First-principles data

DFT-r2SCAN gives a Ga atom (bonded to 4 O; to 5 O without the defect; 3.63 Å from the defect) at an O vacancy with one H 3.3 Å away (charge -1; as H on metal; the missing O was bonded to 2 Ga and 1 Zn; the metals nearest to the vacant site are In at 1.5 Å, Ga at 1.8 Å, Zn at 2.1 Å, In at 3.2 Å and Ga at 3.3 Å) in amorphous InGaZnO_x (In/Ga/Zn molar ratio 1/2/1) (remark: such values missed their lab check; a learned potential made the glass; metals trap two of the electrons, and in HSE06 such forms are almost never as stable as charge +1) a quadrupole coupling C_Q of ⁷¹Ga of 15.5 MHz and a field-gradient asymmetry η of 0.48.
HSE06 on r2SCAN geometries gives a Ga atom (bonded to 4 O; 3.75 Å from the defect) at an O vacancy (charge 0; the missing O was bonded to 3 Ga; nearest metals Ga at 1.5 Å, Ga at 1.6 Å, Ga at 2.1 Å, Ga at 3.3 Å and Ga at 3.4 Å) in amorphous InGaO_x (In/Ga = 1/5) (remark: such values missed their lab check; a learned potential made the glass; the sign means little, as η is near 1) a quadrupole coupling C_Q of ⁷¹Ga of -24.6 MHz.
LAK on r2SCAN geometries predicts that a Ga atom (bonded to 5 O at 1.84 to 2.25 Å) in amorphous In-Ga oxide (In:Ga = 1:2) (defect-free, quenched sample 7) (remark: such values missed their lab check; a learned potential made the glass) has a quadrupole coupling C_Q of ⁷¹Ga of 18.3 MHz.
LAK on r2SCAN geometries predicts that a Ga atom (bonded to 5 O at 1.81 to 2.14 Å) in Ga2O3 in the amorphous state (melt-quench model no. 8, without defects) (remark: such values missed their lab check; a learned potential made the glass) has a quadrupole coupling C_Q of ⁷¹Ga of 22.1 MHz.
HSE06 on r2SCAN geometries predicts that a Ga atom (bonded to 4 O; to 5 O without the defect; 3.23 Å from the defect) at interstitial H (charge +1; as a hydroxyl; nearest metals Ga at 2.5 Å, Zn at 2.6 Å, Ga at 2.7 Å, In at 2.7 Å and In at 2.8 Å) in amorphous InGaZnO_x (In/Ga/Zn molar ratio 1/1/2) (remark: such values missed their lab check; a learned potential made the glass; includes a lasting rearrangement of the glass) has a quadrupole coupling C_Q of ⁷¹Ga of -22.0 MHz.
LAK on r2SCAN geometries predicts that a Ga atom (bonded to 4 O at 1.82 to 1.86 Å) (the highest in coupling of 4 such) in amorphous GaZnO_x (Ga/Zn = 2/1) (melt-quench model no. 8, without defects) (remark: such values missed their lab check; a learned potential made the glass) has a quadrupole coupling C_Q of ⁷¹Ga of 16.8 MHz.
LAK on r2SCAN geometries gives a Ga atom (bonded to 4 O at 1.79 to 1.89 Å) in amorphous InGaO_x (In/Ga = 2/1) (melt-quench model no. 3, without defects) (remark: such values missed their lab check; a learned potential made the glass) a quadrupole coupling C_Q of ⁷¹Ga of -22.4 MHz.
DFT-r2SCAN predicts that a Ga atom (bonded to 4 O; 3.82 Å from the defect) at an O vacancy (charge 0; the missing O was bonded to 3 In and 1 Zn; nearest metals Zn at 1.9 Å, In at 1.9 Å, In at 2.1 Å, In at 2.3 Å and Ga at 3.3 Å) in amorphous InGaZnO_x (In/Ga/Zn molar ratio 2/1/3) (remark: such values missed their lab check; a learned potential made the glass) has a quadrupole coupling C_Q of ⁷¹Ga of -13.3 MHz and a field-gradient asymmetry η of 0.73.
LAK on r2SCAN geometries predicts that a Ga atom (bonded to 4 O; 3.15 Å from the defect) at an O vacancy with one H 4.2 Å away (charge -1; as H on metal; the missing O was bonded to 2 In and 2 Ga; the metals nearest to the vacant site are In at 1.6 Å, Zn at 1.8 Å, Ga at 1.9 Å, Ga at 3.1 Å and Ga at 3.6 Å) in amorphous In-Ga-Zn oxide (In:Ga:Zn = 2:3:1) (remark: such values missed their lab check; a learned potential made the glass; it may ionize in a larger cell; metals trap two of the electrons, and in HSE06 such forms are almost never as stable as charge +1) has a quadrupole coupling C_Q of ⁷¹Ga of -22.3 MHz.
LAK on r2SCAN geometries gives a Ga atom (bonded to 4 O at 1.81 to 1.89 Å) in amorphous GaZnO_x (Ga/Zn = 1/1) (melt-quench model no. 8, without defects) (remark: such values missed their lab check; a learned potential made the glass) a quadrupole coupling C_Q of ⁷¹Ga of 15.2 MHz.
r2SCAN with semicore states gives a Ga atom (bonded to 6 O at 1.92 to 2.33 Å) in amorphous InGaZnO_x (In/Ga/Zn molar ratio 3/1/1) (melt-quench model no. 8, without defects) (remark: such values missed their lab check; a learned potential made the glass) a quadrupole coupling C_Q of ⁷¹Ga of 18.4 MHz.
DFT-r2SCAN predicts that a Ga atom (bonded to 4 O; 3.51 Å from the defect) at an O vacancy holding one H (charge -1; as H on metal; the missing O was bonded to 2 Ga and 2 Zn; nearest metals Zn at 1.6 Å, Ga at 1.8 Å, Ga at 2.1 Å, Zn at 2.2 Å and Ga at 3.2 Å) in amorphous GaZnO_x (Ga/Zn = 5/1) (remark: such values missed their lab check; a learned potential made the glass; metals trap two of the electrons) has a quadrupole coupling C_Q of ⁷¹Ga of 15.5 MHz and a field-gradient asymmetry η of 0.11.
DFT-r2SCAN predicts that a Ga atom (bonded to 4 O; 3.00 Å from the defect) at an O vacancy holding one H (charge -1; as H on metal; the missing O was bonded to 4 In; nearest metals In at 1.7 Å, In at 1.8 Å, In at 2.2 Å, In at 2.4 Å and Zn at 3.2 Å) in amorphous InGaZnO_x (In/Ga/Zn molar ratio 5/1/3) (remark: such values missed their lab check; a learned potential made the glass; it may ionize in a larger cell; metals trap two of the electrons, and in HSE06 such forms are almost never as stable as charge +1; the sign means little, as η is near 1) has a quadrupole coupling C_Q of ⁷¹Ga of -11.3 MHz and a field-gradient asymmetry η of 0.96.
r2SCAN with semicore states predicts that a Ga atom (bonded to 4 O at 1.81 to 1.91 Å) in amorphous GaZnO_x (Ga/Zn = 1/2) (melt-quench model no. 3, without defects) (remark: such values missed their lab check; a learned potential made the glass) has a quadrupole coupling C_Q of ⁷¹Ga of -23.3 MHz.
r2SCAN with semicore states predicts that a Ga atom (bonded to 4 O at 1.81 to 1.85 Å) in amorphous InGaO_x (In/Ga = 3/1) (melt-quench model no. 5, without defects) (remark: such values missed their lab check; a learned potential made the glass; the sign means little, as η is near 1) has a quadrupole coupling C_Q of ⁷¹Ga of -13.8 MHz.
HSE06 on r2SCAN geometries gives a Ga atom (bonded to 4 O; 2.68 Å from the defect) at interstitial H (charge +1; as a hydroxyl; nearest metals Ga at 2.4 Å, In at 2.6 Å, Ga at 2.7 Å, Zn at 2.9 Å and Ga at 3.2 Å) in amorphous InGaZnO_x (In/Ga/Zn molar ratio 1/3/2) (remark: such values missed their lab check; a learned potential made the glass) a quadrupole coupling C_Q of ⁷¹Ga of 13.8 MHz.